First-principles data

isolated slab with 6 metal-atom layers built from bulk ferroelectric Pca21 HfO2 in the (001) orientation, polar axis c, 1×2 cell, with 2 × (OH⁻ added on the positive face and H⁺ added on the negative face), doped with 1 Nb for Hf and 1 N for O per 52 Å² cell, dopants in the middle layers / r²SCAN+rVV10 (remark: not checked against measurements) / closest Nb···N contact distance: 1.97 Å / mean per-bond change in bond vector at large distances from the dopants: 0.02 Å